Calculated properties

With MACE-MPA-0 (machine-learned potential), we obtain for Ba₂TiTe₄ in No. 139 a volume of 36.6 Å³/atom. With GGA-PBE, we obtain for Ba4PbO5 in I4/mmm a crystallographic density Dx of 6.495 g/cc, a mean distance to the closest neighbouring atom of 2.699 Å, a lattice constant a of 3.931 Å, a c lattice constant of 27.67 Å and a mean Pb-site bond distance (CN = 2) of 2.647 Å. Calculations on V₂Re₃CoGa₂ in No. 160 with MACE-MPA-0 (machine-learned potential) yield a formation energy from the elements of -0.10 eV/atom. With SevenNet-0 (machine-learned potential), we obtain for Pt2Co2GeSi3 in Pm a lowest Γ-point phonon frequency excluding acoustic modes (imaginary reported as negative) of 62.92 cm^-1.